crystal, space group, case, theory, remark, result
amorphous In-Ga-O with In:Ga = 2:1, -, "In atom (bonded to 5 O; to 6 O without the defect; 3.62 Å from the defect) at an O vacancy (charge 0; the missing O was bonded to 1 In and 2 Ga; nearest metals Ga at 2.0 Å, In at 2.1 Å, Ga at 2.3 Å, In at 2.4 Å and In at 3.2 Å)", DFT-r2SCAN, not checked against measurements; a learned potential made the glass; with the core hole its sign may differ, In 1s XPS binding energy shift (initial-state approximation) referenced to the mean of all In sites in the defect-free film 0.02 eV; initial-state ΔBE(In 1s) vs. the same atom without the defect 0.15 eV
SnP, I4mm, r2SCAN structure, r2SCAN + SOC, -, mean Fermi velocity v_F 14.1 ×10⁵ m/s
hafnium(III) nitride (HfN), Fm3̄m, "in shear on (001) along [110], other stresses relaxed", RPBE, -, true (Cauchy) shear stress when sheared by 1.4% 1.63 GPa; true (Cauchy) shear stress when sheared by 3.5% 4.13 GPa; true (Cauchy) shear stress when sheared by 7% 8.33 GPa; true (Cauchy) shear stress when sheared by 10.5% 12.7 GPa; true (Cauchy) shear stress when sheared by 14% 17.0 GPa; true (Cauchy) shear stress when sheared by 17.5% 21.0 GPa
gas-phase dissociative ionization e⁻ + HfI(NMe2) → Hf(NMe2)⁺ + I + 2 e⁻, -, -, CCSD(T)//ωB97X-D3(BJ), not checked against measurements; spin-contaminated, 0 K thermochemical threshold energy 9.61 eV
YRuGa₃, Pm3̄m, r2SCAN structure, LAK, -, ρ₀λ figure of merit in the constant-mean-free-path approximation 22.1 ×10⁻¹⁶ Ω m²
the 180° domain wall on (110) in tetragonal BaTiO3, -, at -2% biaxial strain across the polar axis, r2SCAN+rVV10, not checked against measurements, "calculated band gap (of a single domain, on the supercell's k-mesh) 2.3 eV; calculated band gap (with the walls, on the supercell's k-mesh) 2.3 eV; VBM shift relative to a single domain 0.00 eV; conduction band offset relative to a single domain -0.01 eV"
"HfO₂(001) (monoclinic, clean surface)", -, "Cl atom (bonded to Hf of the surface; accepting an H bond from O) of reacted HCl (split into Cl (on Hf) and H (on O)), coverage 0.95 per nm²", HSE06 ΔSCF on r2SCAN+rVV10 geometries, "not checked against measurements; the surface is metastable, as it has a lower form; other products may be lower", Cl 2p3/2 core-level shift (CLS) from the line of Cl bound to H in gas-phase HCl -2.94 eV
Ti in place of one Al atom 4.9 Å below the Al/Sc-terminated Al3Sc(111) surface, -, -, BEEF-vdW on rescaled rev-vdW-DF2 geometries, the same calculation in rev-vdW-DF2 missed its lab check on pure metals, substitutional energy of Ti at the Al site (μ_Ti and μ_Al from the pure solids) 0.84 eV
MoNiP, P6̄2m, r2SCAN structure, DFT-r2SCAN, -, a-axis ρ₀λ figure of merit in the constant-mean-free-path approximation 16.1 ×10⁻¹⁶ Ω m²; ρλ along the c axis at constant λ 17.3 ×10⁻¹⁶ Ω m²; resistivity-mean free path product ρλ in the constant-λ approximation (from the orientationally averaged conductivity) 16.5 ×10⁻¹⁶ Ω m²
Se-site C in free-standing InSe single layer, -, -, rev-vdW-DF2, not checked against measurements, formation energy when neutral (from graphite and solid Se) 4.65 eV
extra Cu atom in amorphous SiOₓ with x = 1.5, -, "charge -1, Fermi level at mid-gap, mean over cells' lowest sites", PBEsol on r2SCAN geometries, not checked against measurements; the glass is a bond-switching model; the glass settled further in some cells, formation energy in the Cu-rich limit (bulk Cu reference) 2.69 eV; solution energy relative to a free Cu atom -1.38 eV
low-density a-InGaZnO₄ model with ρ = 4.75 g·cm⁻³, -, "In atom (bonded to 6 O at 2.07 to 2.31 Å), defect-free, quenched sample 5", r2SCAN with semicore states, "such values missed their lab check, which had only other elements; a learned potential made the glass", ¹¹⁵In nuclear quadrupole coupling constant (C_Q) 231 MHz